First-principles data

splitting of Ta((CH3)3CNH2)(NH2) into Ta(NH2) and (CH3)3CNH2 (all species adsorbed) on nitrogen-terminated epsilon-TaN(10-11)
functional: rev-vdW-DF2
dTS(Ta-N), breaking bond: 3.30 angstrom
TS imaginary mode frequency with a frozen slab (absolute value): 144 cm^-1
net QTAIM charge on the adsorbate in the transition state: 0.74 e
ZPE(TS) − ZPE(reactant state): -0.07 eV

Al(CH3)2BrCl* → Al(CH3)2Br* + Cl* on Al/Sc-terminated Al3Sc(111)
functional: harmonic transition-state theory on optB88-vdW//rev-vdW-DF2
remark: the same calculation in rev-vdW-DF2 missed its lab check on barriers
log10 of the forward rate constant in s⁻¹ at 200 °C: 10.3
log10 of the forward rate constant in s⁻¹ at 300 °C: 10.6
log10 of the forward rate constant in s⁻¹ at 400 °C: 10.9
log10 kb (s⁻¹ per site, unit coverages) at 300 °C: 8.6

clean Mo(110), Cl atom (in BCl; bonded to B) of reacted BCl3 (split into BCl (on Mo) and 2 × Cl (on Mo)), at a coverage of 0.89/nm²
functional: RPBE ΔSCF on r2SCAN+rVV10 geometries
remark: its lab check passed, but had no case like this; other products may be lower
Cl 2p3/2 core-level binding energy relative to EF (calibrated against one experimental peak): 198.69 eV

cubic C (space group Fd-3m, #227), strained along the (100) plane normal, no lateral cell relaxation
functional: DFT-PBEsol
true tensile stress at 1.2% strain: 12.7 GPa
true tensile stress at 3% strain: 30.9 GPa
true tensile stress at 6% strain: 59.4 GPa
true tensile stress at 9% strain: 85.5 GPa
true tensile stress at 12% strain: 109.3 GPa
true tensile stress at 15% strain: 131.0 GPa

gas-phase dissociative electron attachment e⁻ + GeH3Ph → GeH3 + Ph⁻
functional: ωB97M-V//ωB97X-D3(BJ)
remark: not checked against measurements
thermochemical threshold at 0 K: 2.59 eV

a-Ga-Zn-O (cation ratio Ga:Zn = 1:5), Ga atom (bonded to 4 O; 3.97 Å from the defect) at interstitial H (charge +1; as a hydroxyl; nearest metals Zn at 2.4 Å, Zn at 2.5 Å, Zn at 2.5 Å, Zn at 2.6 Å and Zn at 2.6 Å)
functional: DFT (r2SCAN)
remark: not checked against measurements; a learned potential made the glass; without the cell's charged background, about 0.2 eV higher per unit of positive charge; with the core hole its sign may differ
Ga 1s binding energy shift without final-state effects, relative to the Ga average in the defect-free film: 0.18 eV
initial-state Ga 1s core-level binding energy shift relative to the same atom in the defect-free structure: 0.48 eV

corundum (Al2O3), rhodium interstitial defect, charge state -1
functional: DFT (r2SCAN)
remark: such values missed their lab check
O 1s initial-state CLS (binding-energy scale, perfect-crystal reference) of one atom at a distance of 2.9 Å from the defect centre: -0.83 eV
O 1s BE(defective) − BE(pristine), initial state only, single atom, 4th highest value of 4 kinds of site at 3.0 Å from the defect centre: -0.88 eV
initial-state O 1s core-level binding energy shift relative to pristine bulk for an atom 3.0 Å from the defect center (3rd highest value among 4 inequivalent site types at that distance): -0.41 eV
initial-state ΔEB(O 1s) w.r.t. perfect crystal (one atom at r = 3.0 Å from defect center, 2nd highest value of 4 site types at this r): -0.24 eV
O 1s binding energy shift from the defect-free crystal in the initial-state approximation, for one atom 3.0 Å from the defect centre (highest value of 4 site types at this distance): 0.01 eV
O 1s initial-state CLS (binding-energy scale, perfect-crystal reference) of one atom at a distance of 5.1 Å from the defect centre: -0.77 eV

CoSi2(111) (bare, Si-Co-Si termination), surface Si atom (bonded to 3 Co and 3 Si, and to 2 C of the adsorbate; 0.2 Å below the adsorbate-free surface's top heavy atom; one of 3 alike) beside intact adsorbed benzene, at a coverage of 0.91/nm²
functional: r2SCAN+rVV10
distance from Si to its nearest bonded Co neighbour: 2.13 angstrom
longest Si–Co bond length: 2.22 angstrom
min. Si-Si bond distance: 2.50 angstrom
longest Si–Si bond: 2.60 angstrom
Si–C(ads) bond length: 2.07 angstrom

gas-phase reaction B(NEt2)3 + H2O → B(NEt2)2(OH) + HNEt2
functional: r2SCAN-D4//PBE0-D3(BJ)
remark: not checked against measurements; the barrier from the reactants' complex may be much higher
ΔH^‡ at 298 K for one step, referenced to isolated reactants: 91.4 kJ/mol

Mo-for-Ti substitution in amorphous TiB2, unweighted average over sites
functional: RPBE on r2SCAN geometries
remark: not checked against measurements; a learned potential made the glass
E_f of the substitutional defect relative to bulk Mo and bulk Ti: 0.92 eV

OH-terminated amorphous SiO2 (4.1 OH nm⁻²), reaction O-H* + Hf(NMe2)4 → O-Hf(NMe2)3* + HNMe2 (Hf(NMe2)4 = tetrakis(dimethylamido)hafnium) at a full inhibitor layer of HCOOH (bound by HCOOH + OH* → CHO2* + H2O; 4.1 per nm²), less one molecule per cell,, 10 Pa gas pressure, 1.45 nm² cell
functional: transition-state theory on r2SCAN+rVV10
remark: not checked against measurements; from a constrained structure, not a true saddle; one patch of a glass that a learned potential made; the slab has a lower form; with estimated vibrations
Arrhenius Ea of the reaction from the adsorbed state at 250 °C: 0.05 eV
log10 A (s⁻¹), reaction from the adsorbed state, 250 °C: 13.1
common logarithm of the forward reaction rate coefficient (per second, from the adsorbed state) at 250 °C: 12.7
decadic logarithm of the reverse reaction rate constant, k in s⁻¹, at 250 °C: 2.2
decadic logarithm of the reaction probability per incident molecule at 250 °C: -0.3

hydroxylated monoclinic HfO2(-111), with 2.3 terminal OH and 2.3 bridging OH per nm², F atom (bonded to W; F-W 1.84 Å; one of 2 alike) of intact adsorbed WF6, coverage 0.76 per nm²
functional: PBEsol ΔSCF on r2SCAN+rVV10 geometries
remark: not checked against measurements
chemical shift ΔEb of the fluorine 1s binding energy relative to fluorine bonded to tungsten in WF6 vapour: -3.02 eV

interstitial Ru in amorphous Ta3N5, charge q = +1, EF − E_VBM = Eg/2, mean of the per-cell minimum-energy sites
functional: DD-PBE0 on r2SCAN geometries
remark: not checked against measurements; a learned potential made the glass; charge or spin leaves the guest in some cells; the glass settled further in some cells
formation energy with μ_Ru set to the energy of an isolated Ru atom: -6.21 eV

low-density amorphous structure of InGaZnO4 at 5.53 grams per cubic centimetre, O atom (bonded to 1 Ga and 2 Zn; 3.78 Å from the defect) at interstitial H (charge -1; as H on metal; nearest metals Zn at 1.7 Å, Zn at 1.9 Å, Zn at 2.1 Å, Ga at 2.7 Å and Zn at 2.7 Å)
functional: LAK on r2SCAN geometries
remark: such values missed their lab check; a learned potential made the glass; usually not the lowest form at this charge; the sign means little, as η is near 1
¹⁷O C_Q: -3.92 MHz

β-Si3N4(0001) surface terminated with 6.0 OH nm⁻² and 6.0 NH nm⁻², reaction O-H* + MoOF4 → O-MoOF3* + HF, 10 Pa gas pressure, 1.50 nm² cell
functional: transition-state theory on optB88-vdW//r2SCAN+rVV10
remark: r2SCAN+rVV10 missed its lab check on sticking probabilities; from a constrained structure, not a true saddle; includes a surface proton's move; the slab has a lower form; with estimated vibrations
Arrhenius Ea of the reaction from the adsorbed state at 250 °C: 1.14 eV
common logarithm of the forward reaction rate coefficient (per second, from the adsorbed state) at 250 °C: 2.2

NaCl-type Al0.83Sc0.17N with In substituting 4.17% of the cations, zero stress, one Al38Sc8In2N48 special quasirandom structure (SQS)
functional: DFT (LDA)
remark: not checked against measurements
a-axis length: 4.128 angstrom